Simulation summary

a search for hops corrected in HSE06 (with a learned potential, which alone relaxed some or all structures) gives MgMnGe (P4/nmm) (ion: Mn, by: vacancy, directions: 1) a V_Mn hopping barrier E$_{mig}$ for the easiest percolating pathway at the HSE06 level of 0.96 eV.